crystal & case & method & remark & E$_{surf}$ (mean of both faces) [J m-2] & E$_{rel}$ (reference: bulk monoclinic P21/c) [meV per cation] & relative energy of the parent bulk polymorph, referenced to bulk monoclinic P21/c [meV per cation] & absolute vacuum-level difference between the two surfaces [eV] \\
\hline
unsupported (211) nanosheet comprising 5 cationic layers of antipolar Pbca-Hf$_{0.5}$Zr$_{0.5}$O$_2$ & indices defined for lattice constants 10.0, 5.2, 5.1 Å, hafnium and zirconium occupying alternate planes, nothing adsorbed & r2SCAN on r2SCAN+rVV10 geometries & not checked against measurements & 1.31 & 408.8 & 40.9 & 0.05 \\